Calculations on Br$_{3}$RbTl in C2/m, No. 12 with r²SCAN+rVV10 yield an enthalpy of formation of -1.15 eV per atom.
Calculations on BaO$_{3}$Sb in Fm-3m, No. 225 with r²SCANh yield an enthalpy of formation of -2.19 eV per atom.
With r²SCAN, we obtain for GaH$_{2}$Rh$_{6}$V in Fm-3m, No. 225 an enthalpy of formation of -0.29 eV per atom.
Calculations on SbSc$_{3}$Se$_{6}$ in C2/m, No. 12 with r²SCAN+rVV10 yield an enthalpy of formation of -1.50 eV per atom.